First-principles data

With r²SCAN+rVV10 with HSE06 band edges, we obtain for ZnAl$_{2}$Te$_{4}$(100) on top of InP(100) a valence band offset E$_{v}$(ZnAl$_{2}$Te$_{4}$) − E$_{v}$(InP) of -0.24 eV and a conduction band offset E$_{c}$(ZnAl$_{2}$Te$_{4}$) − E$_{c}$(InP) of 0.58 eV. With r²SCAN+rVV10 with HSE06 band edges, we obtain for ScAlN$_{2}$(100) [wurtzite (11-20)] on top of PbZrO$_{3}$(011) a valence band offset E$_{v}$(ScAlN$_{2}$) − E$_{v}$(PbZrO$_{3}$) of 0.24 eV and a conduction band offset E$_{c}$(ScAlN$_{2}$) − E$_{c}$(PbZrO$_{3}$) of 0.92 eV. Calculations on cubic GeTe(100) on top of CaPdF$_{6}$(11$\bar{2}$0) with r²SCAN+rVV10 with HSE06 band edges yield a valence band offset E$_{v}$(GeTe) − E$_{v}$(CaPdF$_{6}$) of 3.77 eV and a conduction band offset E$_{c}$(GeTe) − E$_{c}$(CaPdF$_{6}$) of -0.39 eV. Calculations on cubic GeTe(100) on top of Ag$_{2}$SO$_{4}$(001) with r²SCAN+rVV10 with HSE06 band edges yield a valence band offset E$_{v}$(GeTe) − E$_{v}$(Ag$_{2}$SO$_{4}$) of 2.13 eV and a conduction band offset E$_{c}$(GeTe) − E$_{c}$(Ag$_{2}$SO$_{4}$) of -0.75 eV. Calculations on ScAlN$_{2}$(010) [wurtzite (10-10)] on top of BaAu$_{2}$O$_{4}$(100) with r²SCAN+rVV10 with HSE06 band edges yield a valence band offset E$_{v}$(ScAlN$_{2}$) − E$_{v}$(BaAu$_{2}$O$_{4}$) of 0.93 eV and a conduction band offset E$_{c}$(ScAlN$_{2}$) − E$_{c}$(BaAu$_{2}$O$_{4}$) of 2.13 eV. With r²SCAN+rVV10 with HSE06 band edges, we obtain for BeO(10$\bar{1}$0) on top of LiI(100) a valence band offset E$_{v}$(BeO) − E$_{v}$(LiI) of -2.82 eV and a conduction band offset E$_{c}$(BeO) − E$_{c}$(LiI) of 1.81 eV. With r²SCAN+rVV10 with HSE06 band edges, we obtain for F-43m SiC(110) on P-43n Ag3PO4(110) a valence band offset E$_{v}$(SiC) − E$_{v}$(Ag$_{3}$PO$_{4}$) of 0.91 eV and a conduction band offset E$_{c}$(SiC) − E$_{c}$(Ag$_{3}$PO$_{4}$) of 1.36 eV. Calculations on GaP(100) on top of AlP(100), coincidence cell 2 with r²SCAN+rVV10 yield a valence band offset E$_{v}$(GaP) − E$_{v}$(AlP) of 0.60 eV. In the lab, the interface of AlP with GaP (zincblende) shows a valence band offset of 0.55 eV (GaP's edge is the higher). Calculations on I-42d MgGeP2(001) on I-42d MgGeAs2(001), fit 4 with r²SCAN+rVV10 with HSE06 band edges (remark: not checked against measurements) yield a valence band offset E$_{v}$(MgGeP$_{2}$) − E$_{v}$(MgGeAs$_{2}$) of -0.55 eV and a conduction band offset E$_{c}$(MgGeP$_{2}$) − E$_{c}$(MgGeAs$_{2}$) of 0.03 eV. Calculations on As$_{2}$Te$_{3}$(001) on top of ZrGeO$_{4}$(103) with r²SCAN+rVV10 with HSE06 band edges yield a valence band offset E$_{v}$(As$_{2}$Te$_{3}$) − E$_{v}$(ZrGeO$_{4}$) of 3.24 eV and a conduction band offset E$_{c}$(As$_{2}$Te$_{3}$) − E$_{c}$(ZrGeO$_{4}$) of -1.92 eV. With r²SCAN+rVV10 with HSE06 band edges, we obtain for Pnma YCuS2(101) on Pnma Na2S5(001) a valence band offset E$_{v}$(YCuS$_{2}$) − E$_{v}$(Na$_{2}$S$_{5}$) of 0.27 eV and a conduction band offset E$_{c}$(YCuS$_{2}$) − E$_{c}$(Na$_{2}$S$_{5}$) of 0.14 eV. Calculations on I-42d CdSnAs2(100) on F-43m InAs(100), fit 3 with r²SCAN+rVV10 with dielectric-dependent hybrid r²SCAN band edges (remark: not checked against measurements) yield a valence band offset E$_{v}$(CdSnAs$_{2}$) − E$_{v}$(InAs) of 0.10 eV and a conduction band offset E$_{c}$(CdSnAs$_{2}$) − E$_{c}$(InAs) of 0.00 eV. With r²SCAN+rVV10 with HSE06 band edges, we obtain for R-3 Y6WO12(10-11) on P63/mmc BN(0001) a valence band offset E$_{v}$(Y$_{6}$WO$_{12}$) − E$_{v}$(BN) of -0.24 eV and a conduction band offset E$_{c}$(Y$_{6}$WO$_{12}$) − E$_{c}$(BN) of -1.34 eV. With r²SCAN+rVV10 with HSE06 band edges, we obtain for tetragonal BaTiO$_{3}$(110) on top of BAs(110) a valence band offset E$_{v}$(BaTiO$_{3}$) − E$_{v}$(BAs) of -3.46 eV and a conduction band offset E$_{c}$(BaTiO$_{3}$) − E$_{c}$(BAs) of -1.93 eV. With hybrid DFT (HSE06), we obtain for AlInP$_{2}$(112) [zincblende (110)] on top of AlInAs$_{2}$(100) [zincblende (110)], coincidence cell 4 (remark: not checked against measurements) a valence band offset E$_{v}$(AlInP$_{2}$) − E$_{v}$(AlInAs$_{2}$) of -0.58 eV and a conduction band offset E$_{c}$(AlInP$_{2}$) − E$_{c}$(AlInAs$_{2}$) of 0.19 eV. With r²SCAN+rVV10 with HSE06 band edges, we obtain for MgTa$_{2}$O$_{6}$(100) on top of LaSF(001) a valence band offset E$_{v}$(MgTa$_{2}$O$_{6}$) − E$_{v}$(LaSF) of -1.28 eV and a conduction band offset E$_{c}$(MgTa$_{2}$O$_{6}$) − E$_{c}$(LaSF) of 0.81 eV.